{"compound": "Cr3Mn3Ge2", "space_group": "R32", "method": "MS1", "remark": "doubtful: it includes the strain energy of another functional's geometry", "ΔHf [eV atom⁻¹]": 0.07}